Q: What does rev-vdW-DF2//r2SCAN+rVV10 give for TiI4 on Si(100)-(2×1) with each dimer atom capped by a single Cl (intact molecule, surface coverage 0.85 nm^-2) (remark: not checked against measurements; at best metastable, as a reacted form is lower in r2SCAN+rVV10)?
A: The E_slab+ads − E_slab − E_ads,free is -0.38 eV.

Q: What does rev-vdW-DF2 give for HCl/γ-TiAl(110) (Al-terminated) (remark: this method missed its lab check)?
A: The chemisorption or physisorption energy (negative if bound) is -0.25 eV.

Q: What does vdW-DF2 give for SnCl4 adsorbed on the clean TiN(100) surface (intact molecule, surface coverage 0.86 nm^-2) (remark: the same calculation in r2SCAN+rVV10 missed its lab check)?
A: The E_slab+ads − E_slab − E_ads,free is -5.21 eV.

Q: What does vdW-DF2 give for clean Si-Co-Si trilayer-terminated CoSi2(111) with adsorbed AlCl3 (intact molecule, surface coverage 0.91 nm^-2) (remark: not checked against measurements; counts from the monomer, though the vapour can be largely dimers)?
A: The E_slab+ads − E_slab − E_ads,free is -0.65 eV.

Q: What does RPA@PBEsol//r2SCAN+rVV10 give for AlCl3 adsorbate on non-crystalline Al2O3 with an areal density of 7.2 OH groups per nm² (intact molecule, surface coverage 0.90 nm^-2) (remark: not checked against measurements; one small patch, and a learned potential made the glass; counts from the monomer, though the vapour can be largely dimers; the surface is metastable, as it has a lower form; a bond of the surface opens)?
A: The E_slab+ads − E_slab − E_ads,free is -2.51 eV.

Q: What does vdW-DF2 give for WCl5 adsorbed on Ru(0001), with a full layer of H in fcc hollows (coverage 0.99 per nm², intact) (remark: not checked against measurements)?
A: The E_slab+ads − E_slab − E_ads,free is -0.52 eV.

Q: What does r2SCAN+rVV10//rev-vdW-DF2 give for C2H4 adsorbed on Ir(111) precovered with 3.9 CO per nm² (1.03 nm² cell) (remark: the same calculation in rev-vdW-DF2 missed its lab check on clean surfaces)?
A: The chemisorption or physisorption energy (negative if bound) is -1.44 eV and the change in adsorption energy relative to the clean surface (positive = weaker binding) is 0.16 eV.

Q: What does RPBE-D3//r2SCAN+rVV10 give for SiH4 adsorbed on bare β-Si3N4(10-10) (coverage 0.76 per nm², intact) (remark: not checked against measurements; at best metastable, as a reacted form is lower in r2SCAN+rVV10)?
A: The E_slab+ads − E_slab − E_ads,free is -0.57 eV.

Q: What does r2SCAN+rVV10 give for atomic F adsorbed on bare NiAl(110) (coverage 1.08 per nm²) (remark: this method missed its lab check)?
A: The E_slab+ads − E_slab − E_ads,free is -4.66 eV and the adsorption energy relative to ½ F2 is -3.79 eV.

Q: What does optB88-vdW//rev-vdW-DF2 give for SiI3CH3 adsorbed on Si-terminated TaSi2(10-12) (remark: the same calculation in rev-vdW-DF2 missed its lab check)?
A: The chemisorption or physisorption energy (negative if bound) is -0.74 eV and the energy of formation from CH4(g), SiH4(g), HI(g) and H2(g) is -2.74 eV.

Task: estimate the optB88-vdW//rev-vdW-DF2 result for CO2/Rh(211) (remark: the same calculation in rev-vdW-DF2 missed its lab check).
Answer: chemisorption or physisorption energy (negative if bound) -0.61 eV and E_f [H2O(g)/CH4(g)/H2(g) reference] 1.26 eV

Task: estimate the rev-vdW-DF2 result for cod adsorbed on Si-terminated PtSi(011) (axes b < a < c) (cod: 1,5-cyclooctadiene) (remark: this method missed its lab check).
Answer: chemisorption or physisorption energy (negative if bound) -1.95 eV and E_f (vs. CH4(g), H2(g)) 6.23 eV

Q: What does rev-vdW-DF2//r2SCAN+rVV10 give for ZrCp(NMe2)3 adsorbed on amorphous SiO2 with 4.1 Si-CH3 per nm² (intact molecule, surface coverage 0.69 nm^-2) (remark: not checked against measurements; one small patch, and a learned potential made the glass)?
A: The E_slab+ads − E_slab − E_ads,free is -0.72 eV.

Q: What does optB88-vdW//rev-vdW-DF2 give for C2H4/Mo(110) (remark: the same calculation in rev-vdW-DF2 missed its lab check)?
A: The chemisorption or physisorption energy (negative if bound) is -1.66 eV and the E_f (vs. CH4(g), H2(g)) is 0.65 eV.

Task: estimate the rev-vdW-DF2 result for H2 adsorbed on bare Cu(111) (coverage 1.14 per nm², intact) (remark: the same calculation in r2SCAN+rVV10 missed its lab check; at best metastable, as a reacted form is lower in r2SCAN+rVV10).
Answer: E_slab+ads − E_slab − E_ads,free -0.04 eV

Task: estimate the r2SCAN+rVV10 result for atomic F adsorbed on hydroxylated MgO(111), with 13.1 bridging OH per nm² (coverage 1.09 per nm²) (remark: not checked against measurements; a self-trapped state could be lower; the gap nearly closes, so it's sensitive to the cell and method; at best metastable, as a reacted form is lower in r2SCAN+rVV10).
Answer: E_slab+ads − E_slab − E_ads,free -2.00 eV and adsorption energy relative to ½ F2 -1.14 eV

Q: What does rev-vdW-DF2//r2SCAN+rVV10 give for SiCl4 on fluorinated anatase TiO2(101), 5.2 terminal + 5.2 bridging F per nm² (intact molecule, surface coverage 0.86 nm^-2) (remark: not checked against measurements)?
A: The E_slab+ads − E_slab − E_ads,free is -0.27 eV.

Task: estimate the ωB97M-V//r2SCAN+rVV10 result for SiMe3(NHSiMe3) adsorbed on Ge(100)-(2×1), with one Cl on each dimer atom (coverage 0.78 per nm², intact) (remark: not checked against measurements).
Answer: E_slab+ads − E_slab − E_ads,free -0.53 eV

Q: What does ωB97M-V//r2SCAN+rVV10 give for N2 adsorbed at the fluorinated (-111) face of monoclinic ZrO2, 18.0 F per square nanometre (intact molecule, surface coverage 0.75 nm^-2) (remark: not checked against measurements; the surface is metastable, as it has a lower form)?
A: The E_slab+ads − E_slab − E_ads,free is -0.24 eV.

Task: estimate the RPBE//rev-vdW-DF2 result for HI surface species on an Al3Ta(110) slab with aluminum termination (remark: the same calculation in rev-vdW-DF2 missed its lab check; some starts fell apart, so it may be short-lived).
Answer: chemisorption or physisorption energy (negative if bound) 0.01 eV

Q: What does HSE06-D3//r2SCAN+rVV10 give for pyrrole adsorbed on Si0.5Ge0.5(100)-(2×1), with one H on each dimer atom (intact molecule, surface coverage 0.82 nm^-2) (remark: not checked against measurements; one random arrangement of the alloy)?
A: The E_slab+ads − E_slab − E_ads,free is -0.40 eV.

Task: estimate the RPBE//rev-vdW-DF2 result for Al(CH3)2F surface species on an Al3Ti(110) slab with aluminum termination (remark: the same calculation in rev-vdW-DF2 missed its lab check; some starts fell apart, so it may be short-lived).
Answer: chemisorption or physisorption energy (negative if bound) -0.57 eV and formation energy (reference phases: Al(s), CH4(g), HF(g), H2(g)) -0.53 eV

Task: estimate the r2SCAN+rVV10 result for AlHMe2 adsorbed on fluorinated monoclinic HfO2(-111), with 18.3 F per nm² (intact molecule, surface coverage 0.76 nm^-2) (remark: not checked against measurements; counts from the monomer, though the vapour can be largely dimers; the surface is metastable, as it has a lower form; at best metastable, as a reacted form is lower in r2SCAN+rVV10; a bond of the surface opens).
Answer: E_slab+ads − E_slab − E_ads,free -1.78 eV

Task: estimate the rev-vdW-DF2 result for (2,4-dimethylpentadienyl)(ethylcyclopentadienyl)ruthenium adsorbed on Co(0001), with a full layer of H in fcc hollows (intact molecule, surface coverage 1.19 nm^-2) (remark: not checked against measurements).
Answer: E_slab+ads − E_slab − E_ads,free -0.87 eV

Task: estimate the r2SCAN+rVV10 result for RuCp2 adsorbed on diamond(100)-(2×1), with one H on each dimer atom (intact molecule, surface coverage 0.99 nm^-2) (remark: not checked against measurements).
Answer: E_slab+ads − E_slab − E_ads,free -0.48 eV

Q: What does rev-vdW-DF2 give for CpH adsorbed on Mo/N-terminated β-Mo2N(001) (remark: this method missed its lab check)?
A: The chemisorption or physisorption energy (negative if bound) is -2.72 eV and the E_f (vs. CH4(g), H2(g)) is 3.28 eV.

Task: estimate the RPBE result for adsorption structure of SiH2 on unterminated cubic TaN(100), distorted (intact molecule, surface coverage 0.65 nm^-2) (remark: the same calculation in r2SCAN+rVV10 missed its lab check; the thin slab distorts; the surface is metastable, as it has a lower form; a bond of the surface opens).
Answer: E_slab+ads − E_slab − E_ads,free -3.96 eV

Task: estimate the r2SCAN+rVV10 result for NH2 on suspended monolayer hexagonal BN (intact molecule, surface coverage 0.74 nm^-2) (remark: not checked against measurements).
Answer: E_slab+ads − E_slab − E_ads,free -0.16 eV

Q: What does optB88-vdW//rev-vdW-DF2 give for CH3CH(CH3)OH/Ni(111) (remark: the same calculation in rev-vdW-DF2 missed its lab check)?
A: The chemisorption or physisorption energy (negative if bound) is -0.81 eV and the E_f [CH4(g)/H2O(g)/H2(g) reference] is 1.31 eV.

Task: estimate the r2SCAN+rVV10 result for EtOH adsorbed on bare InP(110) (intact molecule, surface coverage 0.68 nm^-2) (remark: this method missed its lab check).
Answer: E_slab+ads − E_slab − E_ads,free -1.09 eV

Q: What does rev-vdW-DF2//r2SCAN+rVV10 give for iPrOH adsorbed on fluorinated β-Ga2O3(010), with 2.9 terminal F and 8.7 bridging F per nm² (coverage 0.73 per nm², intact) (remark: not checked against measurements; the surface is metastable, as it has a lower form; a bond of the surface opens)?
A: The E_slab+ads − E_slab − E_ads,free is -1.78 eV.

Task: estimate the RPA@PBEsol//r2SCAN+rVV10 result for HCl adsorbed on GaN(0001), with OH on three in four of the top Ga atoms and H2O on the rest (coverage 0.95 per nm², intact) (remark: not checked against measurements; the slab has an unscreened polarization field; the surface is metastable, as it has a lower form; at best metastable, as a reacted form is lower in r2SCAN+rVV10).
Answer: E_slab+ads − E_slab − E_ads,free -0.21 eV